Calculated properties

Sn2GeSeTe2 (space group P3m1), (11-20) surface, 4.3 Å film; PBE; surface energy per unit area 0.2 J/m²
trigonal ordered InAs0.5Sb0.5 (space group #156), (11-20) surface plane, 4.5 Å thick; PET-OMat-S (machine-learned potential); surface energy per unit area 0.3 J/m²
orthorhombic yttrium nickelate (space group #62), neutral yttrium vacancy, 40-atom cell, chemical potentials of the pure elements; PBE; E_form 10.5 eV
hexagonal ordered W0.5Mo0.5Te2 (space group #187), selenium dopant on a tellurium site (next to 3 W), 1 in every 16 substituted; rVV10; a-axis length 3.581 Å; c-axis length 14.21 Å; doped-site bond distance d_avg, averaged over the 3 nearest neighbours 2.591 Å; volume change per atom -1.120 %